According to transition-state theory on r2SCAN+rVV10, the reaction Si-CH3 + NH3 → Si-NH2 + CH4 of one molecule with one Si-CH3 bond in organosilicate glass (SiCOH) with CH3/Si = 1/3 (Si30C10O55H30 model) (at one 1.83 Å bond picked as typical, with the attacked Si bonded to 3 O and 1 C, and the leaving C to 3 H and 1 Si at angles of 109°, 111° and 112° to the bond) (remark: not checked against measurements; the glass is a bond-switching model; no tunnelling or back reaction) has a pre-exponential factor including the ZPE term at 25 °C (log10 of the value in s⁻¹) of 13.0, a log10 of the reaction rate constant k in s⁻¹ at 400 °C, starting from the molecular precursor state beside the bond of -7.5, a reaction rate per bond at 400 °C in equilibrium with a gas reservoir at 1 bar (log10 of the value in s⁻¹) of -10.7, a pre-exponential factor including the ZPE term at 400 °C (log10 of the value in s⁻¹) of 11.8, a log10 of the reaction rate constant k in s⁻¹ at 900 °C, starting from the molecular precursor state beside the bond of 0.3 and a reaction rate per bond at 900 °C in equilibrium with a gas reservoir at 1 bar (log10 of the value in s⁻¹) of -3.6.
At the ωB97X-D3(BJ) level, gaseous Ga(OAc)2⁻ (singlet, rearranged, anion of: bis(acetato)gallium) shows a closest Ga-O distance of 1.982 Å.
According to ωB97M-V//ωB97X-D3(BJ), the gas-phase dissociation Nb(NtBu)(OH)2⁻ → Nb(OH)2⁻ + NtBu (remark: not checked against measurements) has an energy of dissociation at 0 K of 5.35 eV.
At the LAK on r2SCAN geometries level, an In atom (bonded to 5 O at 2.05 to 2.30 Å) in amorphous In-Ga-Zn oxide (In:Ga:Zn = 2:2:1) (defect-free, quenched sample 5) (remark: such values missed their lab check, which had only other elements; a learned potential made the glass) shows a ¹¹⁵In quadrupolar coupling constant C_Q of -166 MHz.